{"compound": "C2H2F5N3S", "space_group": "P2_1/c, No. 14", "method": "r2SCAN+rVV10", "mean Bader basin volume (C) [Å³]": 9.4, "mean Bader basin volume (H) [Å³]": 4.0, "mean Bader basin volume (N) [Å³]": 12.9, "mean Bader basin volume (S) [Å³]": 3.9, "mean Bader basin volume (F) [Å³]": 13.9}
{"compound": "LaScPt2Cu", "space_group": "I-4m2, No. 119", "method": "r2SCAN", "absorption of a small sphere in water (400 to 700 nm) [μm²/μm³]": 17, "absorption of a small sphere in water (700 to 1350 nm) [μm²/μm³]": 7.4}
{"compound": "GdCrOSe2", "space_group": "C2/m", "method": "r2SCAN", "mean Bader charge (Gd) [e]": 2.03, "mean Bader charge (Cr) [e]": 1.35, "mean Bader charge (O) [e]": -1.34, "mean Bader charge (Se) [e]": -1.01}
{"compound": "KZnAs", "space_group": "P6_3/mmc, No. 194", "method": "r2SCAN + SOC", "valence spin splitting [meV]": 0.00, "valence spin splitting coefficient α [eV Å]": 0.00, "conduction spin splitting [meV]": 0.00, "conduction spin splitting coefficient α [eV Å]": 0.00}
{"compound": "Cs2NbV3F12", "space_group": "R-3m", "method": "r2SCAN+U", "formation energy [eV/atom]": -3.12}
{"compound": "Mg2Ru5GaSi2", "space_group": "P4/mbm, No. 127", "method": "r2SCAN", "net magnetic moment [μB/atom]": 0.21}
{"compound": "Rb2Li2ZrS4", "space_group": "C2/m, No. 12", "method": "r2SCAN + SOC", "r2SCAN gap with the coupling [eV]": 1.69}
{"compound": "C16H12N8PdPtS4", "space_group": "C2/m, No. 12", "method": "r2SCAN+rVV10", "mean Bader basin volume (Pd) [Å³]": 16.7, "mean Bader basin volume (Pt) [Å³]": 18.1, "mean Bader basin volume (C) [Å³]": 9.5, "mean Bader basin volume (N) [Å³]": 20.0, "mean Bader basin volume (H) [Å³]": 6.5, "mean Bader basin volume (S) [Å³]": 29.0}
{"compound": "La2Rh4AuAs3", "space_group": "P-4m2, No. 115", "method": "r2SCAN", "states at Fermi level with spin-orbit coupling [per eV per atom]": 0.39}
{"compound": "Yb4Ni13C4", "space_group": "Cmmm, No. 65", "method": "r2SCAN", "nearest neighbours (C–C) [Å]": 1.35, "nearest neighbours (Ni–C) [Å]": 1.86, "nearest neighbours (Ni–Ni) [Å]": 2.39, "nearest neighbours (Yb–Ni) [Å]": 2.66}
{"compound": "BaVF5", "space_group": "C2/c, No. 15", "method": "r2SCAN+U", "field gradient Vzz (Ba) [×10²¹ V/m²]": 2.05, "field gradient's asymmetry (Ba)": 0.89, "quadrupole coupling size (Ba) [MHz]": 11.7, "highest NQR line (Ba) [MHz]": 6.58, "field gradient Vzz (V) [×10²¹ V/m²]": 5.62, "field gradient's asymmetry (V)": 0.96}
{"compound": "ZnTiSiO5", "space_group": "Cc, No. 9", "method": "r2SCAN", "formation energy [eV/atom]": -2.75}